Simulation summary

rhombohedral ScIn<sub>3</sub>O<sub>6</sub> (space group R3) / DFT-PBE / effective mass of electrons: 0.26 mₑ
orthorhombic ordered Sc<sub>0.5</sub>In<sub>0.5</sub>N (space group Pmmn) / DFT-PBEsol / effective mass of electrons: 0.87 mₑ